Computed values

According to r²SCAN, Ca2Pd3SnGe4 (P-4m2) has a ⟨q_Bader⟩(Ca) of 1.43 e, a ⟨q_Bader⟩(Pd) of -0.79 e, a ⟨q_Bader⟩(Sn) of 0.26 e and a ⟨q_Bader⟩(Ge) of -0.19 e.
According to r²SCAN, orthorhombic Zr2TiN (Immm) has a stiffness coefficient c11 of 279 GPa, a stiffness coefficient c12 of 82.1 GPa, a stiffness coefficient c13 of 76.1 GPa, a stiffness coefficient c22 of 326 GPa, a stiffness coefficient c23 of 93.4 GPa and a stiffness coefficient c33 of 236 GPa.
At the r2SCAN+rVV10 level, cubic Ca4Bi3 (I-43d) shows a bare plasma frequency ωpl of 1.95 eV, an rms Fermi velocity ⟨v_F²⟩^(1/2) of 2.49 ×10⁵ m/s and a ρ0 × λ of 36.4 ×10⁻¹⁶ Ω m².
At the r²SCAN level, tetragonal LaMg4Pd2 (P42/mnm) shows a product of resistivity and electron mean free path along the least favourable axis of 20.6 ×10⁻¹⁶ Ω m².
At the r2SCAN+rVV10 level, monoclinic cesium germanium iodide (C2/m) shows an energy above the convex hull of 0.0 meV atom⁻¹, a cohesion energy of 2.77 eV per atom, a density of 4.71 g cm⁻³ and a formation energy per atom including spin-orbit coupling of -0.914 eV per atom.
At the r²SCAN level, Y3PtAg2 (P-3m1) shows a reflection dip wavelength λ_dip of 410 nm and a reflectance at the dip minimum of 23 %.
According to r2SCAN+rVV10, monoclinic K3GdAt6 (C2) has a number of 3p electrons per potassium atom in filled states of 6.0, an occupied K 3p band centre relative to the VBM of -12.87 eV, a number of 5d electrons per gadolinium atom in filled states of 1.8, an occupied Gd 5d band centre relative to the VBM of -1.74 eV, a number of 4f electrons per gadolinium atom in filled states of 7.1 and an occupied Gd 4f band centre relative to the VBM of -4.76 eV.
According to r2SCAN+rVV10, CsScS2 (R-3m) has an E_form of -2.01 eV per atom.
According to r2SCAN+U shifted to the HSE06 gap, Na2AgNiO4 (P2/m) has a real part of the refractive index at 589 nm with the electric field 3° off the a axis of 2.26, a 589 nm index of refraction with vibration direction nearly normal to (001) of 3.39 and a refractive index nb at 589 nm of 3.52.
At the r²SCAN level, LuTaB4 (Immm) shows a bandgap calculated with spin–orbit coupling (SOC) of 0.00 eV.
According to r²SCAN, monoclinic Ag6Au3Sn (P21/m) has a bare plasma frequency ωpl of 5.71 eV, an rms Fermi velocity ⟨v_F²⟩^(1/2) of 9.02 ×10⁵ m/s, a ρ0 × λ of 14.3 ×10⁻¹⁶ Ω m², a minimum plasma frequency of 5.31 eV, an ωp,max of 6.21 eV and a ρλ along the most favorable axis of 12.2 ×10⁻¹⁶ Ω m².
At the r²SCAN level, orthorhombic Sc4CP2 (Pbam) shows a mean Bader atomic volume of scandium of 11.4 Å^3, a mean Bader atomic volume of carbon of 20.9 Å^3 and a mean Bader atomic volume of phosphorus of 29.4 Å^3.
At the r²SCAN level, orthorhombic CsCaPdF6 (Imma) shows an E_form of -2.78 eV per atom.
At the r²SCAN level, YScRhZn (F-43m) (remark: metallic, and in good metals electrons carry most of the heat) shows a bulk-to-shear modulus ratio of 3.63, a longitudinal acoustic velocity of 4.56 km s⁻¹, a sound velocity vT (shear mode) of 2.05 km s⁻¹, an average sound velocity of 2.31 km s⁻¹, a Debye characteristic temperature of 256 K and a minimum lattice thermal conductivity of 0.67 W m⁻¹ K⁻¹.
At the r²SCAN level, orthorhombic Cu5Sn (Cmmm) shows a bare conduction-electron plasma energy Ep of 8.10 eV, a lowest of the three principal unscreened plasma energies of 7.96 eV, a lowest plasmon energy of 13.65 eV, a plasmonic quality factor −ε1/ε2 at 633 nm of 1.5, a solar absorptivity of the opaque material of 23 % and a T_lum (film thickness 10 nm) of 40 %.
According to r2SCAN+rVV10, triclinic C9H14F5PSe (P-1) has a V/N of 9.8 Å³/atom.